Simulation summary

formula & symmetry & system & theory & remark & result \\
\hline
Co2HfSi2 & I4/mmm & Ca substituting for Hf, 1 in 5 & r²SCAN & - & density of states within about 0.4 eV of the Fermi level 0.467 states/eV per atom \\
La$_2$AuCu$_2$ & P4/mbm & - & r2SCAN+SOC & - & density of states within about 0.4 eV of the Fermi level 0.727 states/eV per atom \\
CoCu$_4$Al$_2$ & R$\bar{3}$m & - & LDA & - & density of states within about 0.4 eV of the Fermi level 0.549 states/eV per atom; spin polarisation near the Fermi level -3.42 %; largest spin moment on one atom 0.142 μB \\
RhAu$_2$Bi$_4$ & C2/m & neutral gold vacancy (next to 6 Bi and 2 Rh), 28-atom cell & HISS & - & density of states within about 0.4 eV of the Fermi level 0.383 states/eV per atom \\
Ru$_2$Co$_4$Cu & P3m1 & silver-on-ruthenium substitution (site 2 of 4), 25% Ag & PBEsol & - & density of states within about 0.4 eV of the Fermi level 1.085 states/eV per atom; spin polarisation near the Fermi level -24.60 %; net spin moment of the cell 11.71 μB; largest spin moment on one atom 1.685 μB \\
Nb$_2$W$_4$Mo$_3$ & P$\bar{3}$m1 & neutral tungsten on the molybdenum site (next to 8 W), 36-atom cell & BLYP & - & density of states within about 0.4 eV of the Fermi level 0.509 states/eV per atom \\
C15 NbCr2 & Fd-3m & Zr substituting for Nb, 1 in 8 & MS2 & - & density of states within about 0.4 eV of the Fermi level 0.973 states/eV per atom \\
HfVS2Se2 & - & neutral Hf vacancy in a sheet, 36-atom cell & r²SCAN & - & density of states within about 0.4 eV of the Fermi level 0.334 states/eV per atom; spin polarisation near the Fermi level 47.42 %; net spin moment of the cell 3.774 μB; largest spin moment on one atom 1.058 μB \\
Heusler FeCo$_2$Ge & Fm$\bar{3}$m & magnesium-on-cobalt substitution, 12.5% Mg & r²SCAN & - & density of states within about 0.4 eV of the Fermi level 0.369 states/eV per atom; spin polarisation near the Fermi level -28.18 %; net spin moment of the cell 22.87 μB; largest spin moment on one atom 3.113 μB \\
Nb$_2$VCN$_2$ & Pm & phosphorus-on-carbon substitution (site 1 of 2), 1 in 4 & HSE12 & - & density of states within about 0.4 eV of the Fermi level 0.290 states/eV per atom \\
CdSe & Fm-3m & Si substituting for Se, 1 in 16 & TM & doubtful: the average over energy may be far from the value at the Fermi level itself, and can even change the other way & density of states within about 0.4 eV of the Fermi level 0.262 states/eV per atom \\
Au$_3$Ag$_2$ & I4/mmm & neutral gold vacancy (next to 4 Ag and 8 Au), 25-atom cell & PBEsol & - & density of states within about 0.4 eV of the Fermi level 0.253 states/eV per atom \\